calcium molybdenum oxide (Ca3MoO6) [C2/m] by hybrid DFT (HSE06) => calculated minimum direct energy gap 3.804 eV